First-principles data

Within r²SCAN, LaNiCuIn5 [Imm2] is found to have a Drude plasma energy ħΩ_p of 4.04 eV, a root mean square (RMS) electron velocity on the Fermi surface of 6.01 ×10⁵ m/s, a ρ0 × λ of 19.6 ×10⁻¹⁶ Ω m², a minimum plasma frequency of 3.56 eV, a ħω_p (max) of 4.58 eV and a product of bulk resistivity and mean free path (ρ0λ) along the optimal axis of 16.0 ×10⁻¹⁶ Ω m².
EuGdH4 [P4/mmm] was studied in r²SCAN, where its Drude plasma energy ħΩ_p equals 3.02 eV, its root mean square (RMS) electron velocity on the Fermi surface equals 3.68 ×10⁵ m/s, its ρ0 × λ equals 20.8 ×10⁻¹⁶ Ω m², its minimum plasma frequency equals 2.98 eV, its ħω_p (max) equals 3.09 eV and its product of bulk resistivity and mean free path (ρ0λ) along the optimal axis equals 20.7 ×10⁻¹⁶ Ω m².
Ga2Pd2ScCa [#164] was studied in r²SCAN, where its Drude plasma energy ħΩ_p equals 4.80 eV, its root mean square (RMS) electron velocity on the Fermi surface equals 5.43 ×10⁵ m/s, its ρ0 × λ equals 12.2 ×10⁻¹⁶ Ω m², its minimum plasma frequency equals 3.77 eV, its ħω_p (max) equals 5.24 eV and its product of bulk resistivity and mean free path (ρ0λ) along the optimal axis equals 10.6 ×10⁻¹⁶ Ω m².
Within r²SCAN, ZnPd7Sb2As2 [#139] is found to have a Drude plasma energy ħΩ_p of 4.28 eV, a root mean square (RMS) electron velocity on the Fermi surface of 5.90 ×10⁵ m/s, a ρ0 × λ of 17.2 ×10⁻¹⁶ Ω m², a minimum plasma frequency of 2.72 eV, a ħω_p (max) of 4.87 eV and a product of bulk resistivity and mean free path (ρ0λ) along the optimal axis of 13.5 ×10⁻¹⁶ Ω m².